## monoclinic ZrO$_2$, H interstitial neighboring the H interstitial, charge +1, spin 1/2, about C1 symmetry, nucleus: Zr with 7 O at 2.07 to 2.27 Å, 3.25 Å from the atom with the most spin
r2SCAN on HSE06 geometries results
remark: not checked against measurements; this charge is never the stable one
⁹¹Zr nuclear quadrupole coupling constant (NQCC): -16.3 MHz